| formula | space group | system | method | result | lab value |
|---|---|---|---|---|---|
| CdS | R3m | - | N12-SX | calculated smallest direct gap 2.275 eV | CdS (greenockite, P63mc): band gap 2.4 eV |
| AuBi | - | (10-10) slab, about 12 Å thick | HISS | density of states within about 0.2 eV of the Fermi level 0.320 states/eV per atom | - |